DFT results

DFT (LDA) run on V4Mo3Ru (P4/mmm) finished: E_f = -0.18 eV/atom
DFT (PBEsol) run on Zn3SeTe2 (C222), -0.75% biaxial strain in the (001) plane finished: harmonic mean of the directional hole effective masses = 0.311 m₀, energy relative to the unstrained structure = 0.970 meV per atom, average in-plane stress (tensile positive) = -0.721 GPa
DFT (r2SCAN) run on monoclinic ordered PbS0.625Se0.375 (No. 8), Cm order with 42% unlike pairs finished: cell length a = 18.66 Å, lattice parameter b = 4.279 Å, cell length c = 14.20 Å, calculated density = 7.698 g/cm³, average nearest-neighbor distance ⟨dNN⟩ = 2.993 Å, lattice parameter β (conventional cell) = 128.5 deg
hybrid DFT (HSE06) run on tetragonal LaZnAl2Si (No. 107) (remark: doubtful: it includes the strain energy of another functional's geometry) finished: E_f = -0.48 eV/atom
rVV10 run on Ti2PtSe6 (C2/m), at 4.5 GPa finished: average volume per atom = 21.1 Å^3/atom
DFT (PBEsol) run on Rb2CsRuF6 (Fm-3m) finished: calculated band gap = 0.00 eV
SevenNet-l3i5 (machine-learned potential) run on CaCoZn3 (Pm-3m) finished: E_f = -0.06 eV/atom
hybrid DFT (HSE06) run on tetragonal Li2MnSiSe4 (No. 121), +0.75% biaxial strain in the (001) plane finished: average volume per atom = 23.4 Å^3/atom
DFT (LDA) run on Zr2Fe2GeSb (I-42d), spins ferromagnetic finished: net magnetic moment μ = 0.49 Bohr magnetons per atom
MACE-MPA-0 (machine-learned potential) run on rhombohedral Ca2TaHfO6 (No. 146) (remark: without LO-TO splitting) finished: highest-frequency Γ mode without LO–TO splitting = 658 cm⁻¹
hybrid DFT (HSE06) run on rhombohedral ordered Hf0.5Ti0.5NiSi (No. 160), -1.5% biaxial strain in the (0001) plane, other dimensions held finished: electron band mass = 0.56 m₀
DD-r2SCANH run on orthorhombic Cs3SbO4 (No. 44) finished: calculated band gap = 6.21 eV
PET-MAD-S 1.6 (machine-learned potential) run on In3GaAs2Sb2 (Pmm2) finished: Voigt–Reuss–Hill shear modulus = 25.09 GPa, Young's modulus E in the Hill approximation = 64.49 GPa, Voigt-Reuss-Hill Poisson ratio ν_VRH = 0.285, Vickers hardness HV from an empirical formula = 3.789 GPa, longitudinal sound speed in the polycrystalline material = 3.870 km/s, vt (polycrystal) = 2.122 km/s
SevenNet-0 (machine-learned potential) run on hexagonal PtNi7 (No. 187), +0.5% uniaxial strain along [11-20] finished: energy relative to the unstrained structure = 0.170 meV per atom, σ (uniaxial, tension positive) = 0.940 GPa
r2SCAN+D3(BJ)-ATM run on W2N3 (P63/mmc) finished: average volume per atom = 11.2 Å^3/atom
SOGGA11 run on orthorhombic Li6Cu2In (No. 71) finished: E_f = -0.24 eV/atom
WC run on Co2HfSi2 (I4/mmm) finished: calculated band gap = 0.00 eV
hybrid DFT (HSE06) run on rhombohedral CaGdPTe (No. 160) finished: E_f = -1.69 eV/atom
DFT (PBEsol) run on cubic ZrNi4Sb (No. 216), -1.2% biaxial strain in the (001) plane finished: average volume per atom = 13.3 Å^3/atom
DFT (r2SCAN) run on rhombohedral LaSiO (No. 166) finished: harmonic mean of the directional hole effective masses = 1.303 m₀, median of the optical transition energies = 3.466 eV
PET-OMat-S (machine-learned potential) run on CuAl6 (C2/m) finished: average volume per atom = 15.6 Å^3/atom
SCAN run on tetragonal Y2Sn (No. 129) finished: density of states within about 0.2 eV of the Fermi energy = 0.632 states/eV per atom
rVV10 run on triclinic C20H18N4 (No. 2) (remark: without LO-TO splitting) finished: highest-frequency Γ mode without LO–TO splitting = 3118 cm⁻¹
LAK run on tetragonal YTaN2O (No. 99), at 10 GPa finished: harmonic mean of the directional hole effective masses = 0.473 m₀